Simulation summary

[MS2] LaZr2Ir2 in I4/mmm, No. 139, at 3 GPa: density of states within about 0.2 eV of the Fermi level = 0.722 states/eV per atom
[vdW-DF-cx] ZrNb3C2N2 in P3m1, No. 156: density of states within about 0.2 eV of the Fermi level = 0.627 states/eV per atom
[HSE06 hybrid DFT] MoRuAg in I4mm, No. 107: density of states within about 0.2 eV of the Fermi level = 0.578 states/eV per atom, mean Fermi velocity = 5.314 10⁵ m/s, shear modulus (Hill average) = 80.75 GPa, Young's modulus (Hill average) = 208.3 GPa, elastic constant C11 = 297.9 GPa, elastic constant C12 = 96.45 GPa
[WC] V2AgPd5 in I4/mmm, on the lattice of V2NiPd5: density of states within about 0.2 eV of the Fermi level = 1.089 states/eV per atom, spin polarisation near the Fermi level = 93.35 %, largest spin moment on one atom = 1.621 μB